DFT results

- 2H-WSe2 (P63/mmc) with Sb on 1% of the Se sites (3.2×10²⁰ cm⁻³), bulk layered crystal, periodic array of neutral dopants, at the undoped r2SCAN+rVV10 lattice, no spin-orbit coupling: LAK on r2SCAN+rVV10 geometries (remark: the same calculation in HSE06 missed its lab check) hole optical mass from rigid-band filling of the pure host to the same carrier concentration 0.827 m_0, rigid-band unscreened plasma energy of the pristine host at equal hole density 0.733 eV